Computed values

Calculations on the reaction Si-O-H* + SiCl4 → Si-O-SiCl3* + HCl (next cycle's ligand exchange; following O-H* + SiCl4 → O-SiCl3* + HCl and then O-SiCl3* + H2O → O-SiCl2(OH)* + HCl and then O-SiCl2(OH)* + H2O → O-SiCl(OH)2* + HCl and then O-SiCl(OH)2* + H2O → O-Si(OH)3* + HCl; the grafted Si is bonded to one O of the surface) on α-cristobalite SiO2(101) surface with 4.9 single silanol groups/nm² (1.63 nm² supercell) with r2SCAN+rVV10 (remark: this method missed its lab check on barriers; a higher saddle may lie on the way) yield an activation barrier (from the adsorbed state) of 0.85 eV, a transition-state energy (relative to the separated reactants) of 0.39 eV, a reverse barrier (from the adsorbed products) of 0.97 eV and an overall barrier (largest rise from any state to a later one, desorption included) of 0.85 eV.

With DD-PBE0 on HSE06 geometries, we obtain for a defect pair of fluorine at the oxygen position and scandium at the zirconium position in monoclinic ZrO2 (charge +1, spin 1/2, on the O site with 3 Zr at a mean 2.09 Å, about C1 symmetry, nucleus: Zr with 7 O at 2.05 to 2.24 Å, 2.19 Å from the atom with the most spin) (remark: the isotropic part is numerically unsure by about 3 MHz; the isotropic part lacks core polarization) an isotropic ⁹¹Zr hyperfine coupling a of 9.79 MHz.

Calculations on SiHCl3 adsorbed on fluorinated rutile TiO2(110), with 5.2 terminal F and 5.2 bridging F per nm² (coverage 0.87 per nm², reacted: split into SiCl3 (on O) and H (on O), 1 Si-H bond opened) with r2SCAN+rVV10 (remark: not checked against measurements; electrons probably enter the slab's conduction band, so it's sensitive to the cell and method; depends on the slab's thickness; the surface is metastable, as it has a lower form; other products may be lower) yield a reactive adsorption energy from the gas (negative if exothermic) of -1.85 eV.

Calculations on Zr(C2H5)I3* + H* ⟶ ZrI3* + C2H6* on the Al-terminated (110) slab of ZrAl3 in the D0₂₃ structure with r2SCAN+rVV10//rev-vdW-DF2 (remark: this method puts whole depositions too far uphill) yield a reaction energy (each species adsorbed separately) of 0.16 eV.

Calculations on a regular Si-N bond near the nitridated SiO2/4H-SiC interface on either polar face of 4H-SiC (0.3 Å into the amorphous SiO2 from interface 1, the Si face, (0001), of 4H-SiC against nitrided SiO2, total charge 0, reaction: Si-N + NH3 → Si-NH2 + H-N) with DFT-HSE06 (remark: one path at one site in one model; more than one step, with one saddle converged; not checked against measurements) yield a forward barrier of 3.11 eV and a reverse barrier of 0.84 eV.

Calculations on titanium at the cadmium position in ordered Mg0.75Cd0.25Te in P-43m (chemically ordered alloy) with DFT-HSE06 (remark: this method missed its lab check on levels) yield a zero phonon line (electron capture at charge +1) of 1.68 eV, a relaxation energy (electron capture at charge +1) of 0.30 eV, a mean phonon energy (electron capture at charge +1) of 25 meV, a lower bound on the Huang Rhys factor (electron capture at charge +1) of 12.0, a classical barrier to nonradiative capture (electron capture at charge +1) of 1.56 eV and an emission peak if radiative (electron capture at charge +1) of 1.38 eV.

With r2SCAN+rVV10 on rev-vdW-DF2 geometries, we obtain for an ordered monolayer of the carboxylic acid C13H26O2 (R-COOH → RCOO* + ½ H2, R = dodecyl) on Ta(110) (clean surface) (5.21 molecules per square nanometre, with 2 in the computational cell) (remark: this kind of calculation missed its lab check; such changes were mostly too negative; a carboxylate has bent over, and binds through its carbon too) a change in work function on coating of -1.46 eV.

Calculations on grain-boundary S in bcc W, S3 (111)[1-10] symmetric tilt boundary (solute concentration at the boundary of 1 atom/0.70 nm²) with DFT-r2SCAN (remark: only its sign was checked against measurements) yield a Rice-Wang change in the work of separation per solute atom (negative if embrittling) (solute at its most stable site on either fracture surface) of -2.17 eV and a change in the work of separation per area (solute at its most stable site on either fracture surface) of -0.50 J/m².

Calculations on a shorted capacitor of polar (Pca21) Hf0.5Zr0.5O2 (001) between Ta-ended TaN(111) electrodes (8 cation planes thick, ordered alloy, rock-salt TaN strained to fit the film, abrupt single-domain model, polarization counted from cubic fluorite, with 1/2 F added for each outermost cation at its top interface, polarized toward the top interface) with PBEsol with a finer k-mesh on r2SCAN+rVV10 geometries (remark: not checked against measurements; an electrode reconstructed; an electrode reconstructed in the reference capacitor; includes any change in the interface's reconstruction) yield an energy change from the stoichiometric interface (relative to F2 at 0 K, uncorrected) of -3.94 eV per F added.

Calculations on interstitial H near the Al2O3/InP(001) interface, the InP being In-terminated (9.1 Å into the InP from interface 1, the upper cation-terminated (001) face of InP against Al2O3, bonded to 1 P at charge +1, bonded to 1 In at charge -1, Fermi level at the VBM of InP, against H2 molecules) with DFT-r2SCAN (remark: one site in one model; not checked against measurements) yield a formation energy (charge +1) of 0.42 eV and a formation energy (charge 0) of 1.67 eV.

Calculations on an O atom (bonded to 3 In; 2.82 Å from the defect) at an O vacancy (charge +2; the missing O was bonded to 3 In and 1 Ga; nearest metals Ga at 2.2 Å, In at 2.3 Å, In at 2.8 Å and Ga at 3.9 Å) in a-In–Ga–Zn–O with cation ratio In:Ga:Zn = 10:1:1 with HSE06 on r2SCAN geometries (remark: such values missed their lab check; a learned potential made the glass; includes a lasting rearrangement of the glass) yield a quadrupole coupling C_Q of ¹⁷O of -4.95 MHz.

With DFT-r2SCAN, we obtain for a Ga atom (bonded to 4 O; 2.92 Å from the defect) at interstitial H (charge -1; as H on metal; nearest metals In at 1.8 Å, In at 2.0 Å, Ga at 2.9 Å, In at 3.1 Å and In at 3.3 Å) in amorphous indium gallium oxide with an atomic In:Ga ratio of 3:1 (remark: not checked against measurements; a learned potential made the glass; usually not the lowest form at this charge; without the cell's charged background, about 0.2 eV higher per unit of positive charge; with the core hole its sign may differ) an initial-state Ga 1s binding-energy shift (relative to its element's mean in the defect-free film) of -0.35 eV and an initial-state Ga 1s binding-energy shift (relative to the same atom without the defect) of -0.27 eV.

Calculations on the reaction SiHCl3* → SiHCl2* + Cl* on Si-terminated tetragonal MoSi2(112) precovered with 1.8 C6H6 per nm² (1.65 nm² cell) with rev-vdW-DF2 (remark: a lower path may have been missed; the saddle is mainly another motion than the bond's breaking) yield a Cl-Si distance in the transition state (breaking bond) of 2.11 Å, a magnitude of the transition state's imaginary frequency (rigid slab) of 150 cm-1, a net Bader charge on the adsorbate in the transition state of -0.39 e and a zero-point correction to the forward barrier of -0.09 eV.

With HSE06 ΔSCF on r2SCAN geometries, we obtain for a Zn atom (neighbours O at 1.90, 1.93, 1.98 and 2.43 Å; nearest metal Zn at 2.82 Å; 3.81 Å from the defect) at an O vacancy (charge +2; the missing O was bonded to 2 Ga and 1 Zn; nearest metals Ga at 1.4 Å, Zn at 2.2 Å, Ga at 2.5 Å, Zn at 2.7 Å and Zn at 2.8 Å) in a-In–Ga–Zn–O with cation ratio In:Ga:Zn = 2:1:3 (remark: not checked against measurements; a learned potential made the glass; includes a lasting rearrangement of the glass; without the cell's charged background, about 0.2 eV higher per unit of positive charge) a core-level Zn 2p binding-energy shift (relative to its element's mean in the defect-free film) of 0.54 eV.

With harmonic transition-state theory on RPBE//rev-vdW-DF2, we obtain for the reaction CH3CH2CH2CH3* → CH3CH2CH2CH2* + H* on Si/Ti-terminated C54-TiSi2(131) (axes a < b < c) (remark: the barrier may be too low, as DFT didn't follow the whole path) a log10 of the backward rate constant in s⁻¹ (300 °C, per site at unit coverages) of 8.1 and a log10 of the reaction probability per collision from the gas (300 °C) of -13.3.

Calculations on an In atom (bonded to 5 O; 3.88 Å from the defect) at an O vacancy holding one H (charge +1; as H on metal; the missing O was bonded to 3 In and 1 Zn; nearest metals In at 2.2 Å, In at 2.3 Å, Zn at 2.5 Å, In at 2.6 Å and Ga at 3.3 Å) in a-In–Ga–Zn–O with cation ratio In:Ga:Zn = 4:1:1 with LAK on r2SCAN geometries (remark: such values missed their lab check, which had only other elements; a learned potential made the glass) yield a quadrupole coupling C_Q of ¹¹⁵In of -167 MHz.

Calculations on an O vacancy holding one H in amorphous In-Ga-Sn-Zn oxide (In:Ga:Sn:Zn = 2:1:1:2) with DFT-r2SCAN (remark: a learned potential made the glass; not checked against measurements; leaves out levels buried in the valence band; some of its traps are shallow in r2SCAN, and may ionise in a larger cell) yield a standard deviation over sites of the filled Kohn-Sham defect level (charge -1) of 0.30 eV.

With RPBE//rev-vdW-DF2, we obtain for the reaction 2 Ni(iPr-dad)2(g) + 3 Al(CH3CH(CH2)CH3)3(g) → Ni2Al3(s) + 9 CH3C(CH2)CH3(g) + 8 CH3CCH(g) + 8 HCN(g) + 33/2 H2(g) (iPr-dad: 1,4-diisopropyl-1,4-diazabutadiene) (remark: this method missed its lab check, putting depositions too far uphill) an electronic reaction energy of 27.50 eV, a reaction free energy with each gas at 1 bar (200 °C) of -4.38 eV, a reaction free energy with each gas at 1 bar (300 °C) of -9.92 eV and a reaction free energy with each gas at 1 bar (400 °C) of -15.48 eV.

With PBEsol on r2SCAN geometries, we obtain for Au dissolved in Hf in P6_3/mmc (remark: the same calculation in r2SCAN missed its lab check on differences between solutes) an equilibrium activation energy of diffusion by vacancies, from its most stable site of 3.08 eV.

With r2SCAN+rVV10, we obtain for calcium- and silicon-codoped wurtzite GaN, with 8.33% and 8.33% of cation sites occupied, respectively ((0001)-oriented film at 0% biaxial strain, single Ga40Ca4Si4N48 special quasirandom structure, monodomain) (remark: not checked against measurements) an elastic constant C11 of 320 GPa, an elastic constant C12 of 128 GPa, an elastic constant C13 of 105 GPa, an elastic constant C33 of 343 GPa and an elastic constant C44 of 83 GPa.

With LAK on r2SCAN geometries, we obtain for an O atom (bonded to 3 In and 1 Zn; 3.82 Å from the defect) at interstitial H (charge +1; as a hydroxyl; nearest metals Zn at 2.5 Å, In at 2.6 Å, In at 2.7 Å, In at 2.9 Å and In at 3.1 Å) in amorphous indium zinc oxide with an atomic In:Zn ratio of 5:1 (remark: such values missed their lab check; a learned potential made the glass) a quadrupole coupling C_Q of ¹⁷O of -2.38 MHz.

With PBEsol on HSE06 geometries, we obtain for a defect pair of carbon at the boron position and magnesium at the boron position in h-BN (at the measured lattice, charge +1, spin 1/2, about C1 symmetry, nucleus: B with 3 N at 1.42 to 1.44 Å, 1.42 Å from the atom with the most spin) an isotropic ¹¹B hyperfine coupling a of -10.0 MHz, an axial ¹¹B hyperfine coupling b (A∥ = a + 2b) of 2.81 MHz, a quadrupole coupling eQVzz/h of ¹¹B of 3.48 MHz and a net spin on the atom (in its Voronoi cell) of 0.004 electrons.

Calculations on the surface reaction CH2CHCH2* → CH2CHCH* + H* over MnP-structured RhSi(011), Si-terminated, axes b < a < c, with a preadsorbed Cl density of 6.3 per nm² (surface cell area 1.58 nm²) with harmonic transition-state theory on optB88-vdW//rev-vdW-DF2 (remark: the same calculation in rev-vdW-DF2 missed its lab check on clean surfaces' barriers; the barrier may be too low, as DFT didn't follow the whole path) yield a log10 of the forward rate constant in s⁻¹ (200 °C) of 2.8, a log10 of the forward rate constant in s⁻¹ (300 °C) of 4.7, a log10 of the forward rate constant in s⁻¹ (400 °C) of 6.0 and a log10 of the backward rate constant in s⁻¹ (300 °C, per site at unit coverages) of 3.6.

Calculations on zinc blende AlN with Be on 25% of the cation sites and Ge on 25% of the cation sites (stress-free, one quasi-random Al24Be12Ge12N48 cell) with DFT-PBEsol (remark: not checked against measurements) yield a lattice constant a of 4.298 Å.